Simulation summary

Cl at an interstitial site in amorphous In-Ga-Zn oxide (In:Ga:Zn = 3:1:1 at. ratio), Fermi energy at E<sub>C</sub>, chemical potential set by ½Cl<sub>2</sub> by HSE06 (remark: a learned potential made the glass; not checked against measurements) → standard deviation over sites of the formation energy (charge -1) 0.35 eV
Pt2Si [I4/mmm], Pt on Si's site paired with one Si vacancy by PBEsol (remark: the same calculation in r2SCAN missed its lab check on diffusion in compounds) → effective formation energy (stoichiometric crystal at 300 °C) 4.26 eV
a free-standing (101) film of 8 cation layers cut from polar orthorhombic (Pca21) ZrO2, polar axis c, in-plane lattice relaxed, with areas as cut, with 1 × (OH⁻ added on the positive face and H⁺ added on the negative face) per 37 Å² cell by r2SCAN+rVV10 (remark: not checked against measurements) → mean cation Bader charge in cation layer 1 (counted from the polarization's positive face) 2.62 e, mean cation Bader charge in cation layer 2 (counted from the polarization's positive face) 2.66 e, mean cation Bader charge in cation layer 3 (counted from the polarization's positive face) 2.68 e, mean cation Bader charge in cation layer 4 (counted from the polarization's positive face) 2.68 e, mean cation Bader charge in cation layer 5 (counted from the polarization's positive face) 2.68 e, mean cation Bader charge in cation layer 6 (counted from the polarization's positive face) 2.68 e
polar orthorhombic ZrO<sub>2</sub> with Ge substituting for 6.25% of the cations, (001) film, +1% biaxial strain, Zr<sub>30</sub>Ge<sub>2</sub>O<sub>64</sub> SQS cell, homogeneous polarization switching via the tetragonal phase by HSE06 on r2SCAN+rVV10 geometries (remark: not checked against measurements; the tetragonal structure is distorted) → switching barrier 15.3 meV per formula unit
gas-phase dissociative electron attachment e⁻ + TiCp(NH2) → Ti(NH2)⁻ + Cp by PBE0-D3(BJ)//ωB97X-D3(BJ) (remark: not checked against measurements) → thermochemical threshold energy at 0 K 3.74 eV
glassy InGaZnO<sub>4</sub>, Zn atom (bonded to 4 O; 3.58 Å from the defect) at interstitial H (charge +1; as a hydroxyl; nearest metals Zn at 2.3 Å, Ga at 2.4 Å, Zn at 2.8 Å, In at 3.0 Å and Ga at 3.1 Å) by r2SCAN (remark: not checked against measurements; a learned potential made the glass; the structure isn't a minimum in HSE06; includes a lasting rearrangement of the glass; without the cell's charged background, about 0.2 eV higher per unit of positive charge; with the core hole its sign may differ) → initial-state Zn 1s binding-energy shift (relative to its element's mean in the defect-free film) 0.43 eV, initial-state Zn 1s binding-energy shift (relative to the same atom without the defect) 0.05 eV
bare Mo(110), ordered monolayer of the thiol C11H24OS (R-SH → RS* + ½ H2, R = 11-hydroxyundecyl), 3.58 molecules per nm², 1 per cell by rev-vdW-DF2 (remark: this kind of calculation missed its lab check; such changes were mostly too negative) → change in work function on coating -1.37 eV
amorphous multicomponent oxide with In, Ga and Zn cations in a mole ratio of 4:1:1, O atom (bonded to 2 In and 2 Zn at 1.96 to 2.31 Å), quenched structure 4, no defects by LAK on r2SCAN geometries (remark: such values missed their lab check; a learned potential made the glass) → quadrupole coupling C_Q of ¹⁷O 1.07 MHz